Computed values

NbWRu₆Si₄ [No. 139] by optB86b-vdW → D(E) averaged from about 0.4 eV below to about 0.4 eV above EF 0.515 states/eV per atom, ΔH_mix relative to WRu₃Si₂ (P4/mmm) and NbRu₃Si₂ (P4/mmm) -0.736 meV atom⁻¹
ordered LaRuSi₀.₅Ge₀.₅ [No. 74] by HISS → D(E) averaged from about 0.4 eV below to about 0.4 eV above EF 0.549 states/eV per atom, ΔH_mix relative to LaRuGe (P4/nmm) and LaRuSi (P4/nmm) -0.613 meV atom⁻¹
NiPt2Au9 [C2/m], -1.5% biaxial strain in the (001) plane by DFT (r2SCAN) → D(E) averaged from about 0.4 eV below to about 0.4 eV above EF 0.487 states/eV per atom, energy relative to the unstrained structure 4.469 meV atom⁻¹, direction-averaged in-plane stress σip (positive for tension) -3.283 GPa
Hg3Ga3SbAs2Te3 [Cm] by DFT (PBEsol) (remark: doubtful: it relaxed to a cell whose proportions differ from the given one's by over 8%) → D(E) averaged from about 0.4 eV below to about 0.4 eV above EF 0.087 states/eV per atom, ΔH_mix relative to HgGaSbTe (R3m) and HgGaAsTe (R3m) -0.704 meV atom⁻¹
NbMo2In9 [Fmmm] by WC → D(E) averaged from about 0.4 eV below to about 0.4 eV above EF 0.454 states/eV per atom, electron spin polarization in an energy window around EF 19.47 %, largest single-site spin moment (m_max) 0.778 μB
SrPdSiGe2 [Fmm2] by DFT (r2SCAN) → D(E) averaged from about 0.4 eV below to about 0.4 eV above EF 0.329 states/eV per atom
Zn₂Pb₂BiAsSb₂ [No. 1] by DFT (PBEsol) → D(E) averaged from about 0.4 eV below to about 0.4 eV above EF 0.222 states/eV per atom, Voigt–Reuss–Hill shear modulus 17.12 GPa, Young's modulus (Voigt–Reuss–Hill average) 45.33 GPa, maximum zone-centre phonon frequency ω_max of the modelled cell 230.0 cm⁻¹, ΔH_mix relative to ZnPbAsSb (Cc) and ZnPbBiSb (Cc) 3.089 meV atom⁻¹, Poisson's ratio from the Hill-averaged bulk and shear moduli 0.324
HfMoGe [No. 62] by r2SCAN+SOC → D(E) averaged from about 0.4 eV below to about 0.4 eV above EF 0.409 states/eV per atom